Computed values

According to r2SCAN on r2SCAN+rVV10 geometries, a Si atom (in C2H7O3Si; bonded to 3 O, and to O of the surface) of the adsorbed product of the step O-Si(OMe)3* + H2O → O-Si(OH)(OMe)2* + MeOH (earlier: Si(OMe)4 binds at O-H and loses OMe as MeOH) on amorphous SiO2 with 4.1 OH per nm² (coverage 0.69 per nm²) (remark: one small patch, and a learned potential made the glass; the surface is metastable, as it has a lower form; the product may have lower forms) has an atoms-in-molecules (AIM) charge on Si in the ground state of 3.21 e, a final-state Bader charge of Si, including the core-hole charge of 3.45 e and an adsorbate Bader electron gain in the core-hole state (overstates charge transfer) of 0.23.
At the r2SCAN meta-GGA level, the F–Sn complex (F_i–Sn_Ge) in zinc blende Si0.5Ge0.5 (an ordered alloy, charge +1, C1 but nearly Cs symmetry, local vibrational mode: the 5th highest of 5 found about its light atoms, in a phonon gap) (remark: its lab check passed, but had no case like this; the defect has a further local mode, which wasn't calculated) shows a harmonic vibrational wavenumber of 331 cm^-1.
At the r2SCAN meta-GGA level, an In atom (bonded to 6 O at 2.08 to 2.32 Å) in a-InZnO (In:Zn = 1:1) (quenched, defect-free, sample ID 5) (remark: such values missed their lab check, which had only other elements; a learned potential made the glass) shows a quadrupole coupling constant C_Q of ¹¹⁵In of -182 MHz and a quadrupolar asymmetry of 0.83.
At the r2SCAN+rVV10 level, NO adsorbed on bare β-Si3N4(0001) (coverage 0.67 per nm², intact) (remark: the surface is metastable, as it has a lower form) shows a shortest bond from adsorbate O to surface Si of 1.74 Å, a shortest bond from adsorbed N to substrate N of 1.27 Å and a largest change in N-O bond length on adsorption of 0.177 Å.
According to r2SCAN meta-GGA, an N vacancy with added 2 H near the interface of pseudomorphic Al0.25Ga0.75N on GaN(0001) (1.0 Å into the Al0.25Ga0.75N from interface 1, the Ga face, (0001), of GaN against Al0.25Ga0.75N) (remark: one site in one model; a metastable level in HSE06; the same calculation in HSE06 missed its lab check) has an energy of the +3/+2 transition level relative to the valence-band edge of GaN of 1.64 eV.
According to rev-vdW-DF2, the reaction Mo(N(CH3)2)2* → Mo(CH3NCH2)(N(CH3)2)* + H* on Mo/Si-terminated tetragonal MoSi2(110) (remark: this method missed its lab check; the barrier may be too low, as DFT didn't follow the whole path) has an activation barrier relative to the adsorbed reactant of 0.63 eV.
According to r2SCAN+rVV10, one Se atom on free-standing monolayer h-BN with a four-atom hole (one B and its three neighbours) (remark: bonds of the sheet break open; only between two bound sites, not for getting free; leaving the opening costs more) has a zero-point vibrational correction to the crossing barrier from the adsorbed minimum of 0.00 eV.
According to HSE06 hybrid DFT, F on O's site next to Zr on Hf's site in monoclinic HfO2 in P21/c (charge 0, spin 1/2, on the O site with 3 Hf at a mean 2.08 Å, about C1 symmetry, nucleus: Zr with 6 O at 2.13 to 2.27 Å and 1 F at 2.22 Å, part of the defect and with the most spin) (remark: hardly checked against measurements for such a metal; the orbital term is left out, and may be large; the isotropic part lacks core polarization) has an anisotropic component (A∥ − A_iso)/2 of the ⁹¹Zr hyperfine tensor of -17.0 MHz.
According to HSE06 hybrid DFT, a N antisite on the B site (NB) in boron nitride (BN) in F-43m, cubic (total spin moment of 0 μB in the 0 charge state and 1 μB in the -1 charge state) (remark: a lower electronic state was found; such energies were too low in their lab check) has an E_opt (vertical), electron photoionization to the conduction band from charge -1 of 3.07 eV and a vertical luminescence energy for valence-band hole capture, initial defect charge -1 of 2.72 eV.
At the r2SCAN meta-GGA level, an extra Ti atom in amorphous SiOₓ with x = 1.5 (EF at midgap) (remark: not checked against measurements; the glass is a bond-switching model; charge or spin leaves the guest in some cells) shows a most stable charge state of 1 e.
According to optB88-vdW on rev-vdW-DF2 geometries, an ordered monolayer of the amine C4H11N (R-NH2 → RNH2*, R = butyl) on bare tetragonal SrTiO3(001), SrO-ended (4.95 molecules/nm², 3 per cell) (remark: not checked against measurements) has a per-molecule reaction energy ΔEr (from the uncoated surface and gaseous reactant, ΔEr < 0 favorable) of -1.20 eV.
According to PBEsol ΔSCF on r2SCAN+rVV10 geometries, an N atom (in C9H17N2Zr; bonded to 2 C and Zr, and to In of the surface) of the adsorbed product of the step O-H* + ZrCp(NMe2)3 → O-Zr(C5H5)(NMe2)2* + HNMe2 on hydroxylated bixbyite In2O3(111), with 3.4 bridging OH per nm² (coverage 0.56 per nm²) (remark: not checked against measurements; the product may have lower forms) has a core-electron binding-energy shift, N 1s, relative to N bonded to 2 C and Zr in ZrCp(NMe2)3 gas, averaged over 3 such sites of -0.13 eV.